First-principles data

| Formula | Space group | Method | Unsigned quadrupole coupling constant (QCC) of Rb [MHz] | Position of the highest-frequency peak in the rubidium NQR spectrum [MHz] |
|---|---|---|---|---|
| Cs2RbH3 | I4/mmm | r2SCAN+rVV10 | 4.37 | 2.18 |